Simulation summary

Formula & System & Method & Remark & Thermochemical threshold energy at 0 K [eV] \\
\hline
the gas-phase dissociative electron attachment e⁻ + CoCp(CO)(NCMe) → Co(CO)(NCMe)⁻ (rearranged) + Cp & NCMe: acetonitrile & r2SCAN-D4//ωB97X-D3(BJ) & not checked against measurements; the double hybrid and the other functionals disagree; a ground state's spin is unsure & 2.05 \\
gas-phase dissociative electron attachment e⁻ + Mg(EtCp)(OH) → Mg(EtCp)⁻ + OH & - & r2SCAN-D4//ωB97X-D3(BJ) & not checked against measurements & 3.63 \\